Computed values

A surface O atom (bonded to 2 Si; 2.8 Å below the adsorbate-free surface's top heavy atom) beside reacted ClF3 (split into ClF (with no bond to the surface), CH3F (with CH3 from the slab, with no bond to the surface) and F (on Si)) on CH3-terminated amorphous SiO2 (4.1 Si-CH3 nm⁻²) (adsorption density 0.69 nm⁻²) was studied in r2SCAN+rVV10 (remark: one small patch, and a learned potential made the glass; other products may be lower), where its O-Si bond distance equals 1.61 angstrom.